Simulation summary

W2VN3 (space group C2/m) by DFT-PBE (remark: doubtful: it includes the strain energy of another functional's geometry) => formation energy -0.39 eV/atom
LiAsSe2 (space group C2/m) by PET-OMAD-S (machine-learned potential) => formation energy -0.55 eV/atom
ScInO3 (space group C2/m, no. 12) by SevenNet-0 (machine-learned potential) => formation energy -2.53 eV/atom
germanium selenide, 2D slab by DFT-PBEsol => formation energy -0.17 eV/atom
V6Pt7Ga8Al8 (space group Fm-3m, no. 225) by DFT-PBE => formation energy -0.48 eV/atom
Pb2SSe (space group P3m1, no. 156) by MS2 (remark: doubtful: it includes the strain energy of another functional's geometry) => formation energy -0.38 eV/atom
fluorite-type PtSn2 (space group Fm-3m) by MACE-MPA-0 (machine-learned potential) => formation energy -0.47 eV/atom
GeSi2C3 (space group P3m1, no. 156) by MS2 (remark: doubtful: it includes the strain energy of another functional's geometry) => formation energy 0.63 eV/atom